DFT results

| formula | functional | remark | result |
|---|---|---|---|
| Fm-3m Pt(111) on P2/c MgWO4(110), fit 3 | r2SCAN+rVV10 | this method failed a lab check: work of separation | work of interfacial separation 0.829 J/m2 |
| P63/mmc Ti3Al(10-10) on P42/mnm MnF2(101) | r2SCAN+rVV10 | - | shortest film–substrate distance 1.96 Å |
| rock-salt KF(100) on a cubic ZrO₂(110) substrate, fit 2 | r2SCAN+rVV10 | - | work of interfacial separation 0.753 J/m2; shortest film–substrate distance 2.14 Å; interface dipole (ID) -1.88 eV |
| tetragonal Mo₃B₂(100) on an orthorhombic SrHfO₃(001) substrate | r2SCAN+rVV10 | - | shortest film–substrate distance 2.11 Å; interface dipole (ID) 1.93 eV |
| C2/m Lu2Si2O7(010) on C2/m Y2Si2O7(010), fit 2 | r2SCAN+rVV10 with HSE06 band edges | - | valence band offset Ev(film) − Ev(substrate) -0.0953 eV; conduction band offset Ec(film) − Ec(substrate) 0.0119 eV |
| Pt₃Pd deposited on a-HfO₂ | DFT (r2SCAN) | a learned potential made the glass; this method failed a lab check: effective work function on HfO₂ | eWF 5.10 eV |
| rock-salt LiF(100) on a cubic AlAs(110) substrate, fit 2 | r2SCAN+rVV10 | - | work of interfacial separation 0.366 J/m2; shortest film–substrate distance 1.83 Å; interface dipole (ID) -2.74 eV |
| cubic Ge(110) on a cubic Ba₂MgWO₆(110) substrate, fit 2 | r2SCAN+rVV10 | - | work of interfacial separation 1.15 J/m2; shortest film–substrate distance 1.95 Å; interface dipole (ID) 1.84 eV |
| ThCr2Si2-type Co₂LaSi₂ | DFT (r2SCAN) | - | E_form -0.65 eV atom⁻¹ |
| Pm-3m Ba3SnO(111) on P63/mmc Co(0001) | r2SCAN+rVV10 | - | work of interfacial separation 2.20 J/m2; shortest film–substrate distance 2.76 Å; contact potential difference Φ(film) − Φ(substrate) -2.52 eV |
| P63/mcm Ti5Si3(10-10) on Pnma Ni2Si(001) | r2SCAN+rVV10 | - | work of interfacial separation 4.71 J/m2; shortest film–substrate distance 2.29 Å; contact potential difference Φ(film) − Φ(substrate) -0.774 eV |
| film of tetragonal ZnF₂(101) on TiO₂(100) (P4₂/mnm) | r2SCAN+rVV10 with HSE06 band edges | - | valence band offset Ev(film) − Ev(substrate) -1.85 eV; conduction band offset Ec(film) − Ec(substrate) 0.927 eV |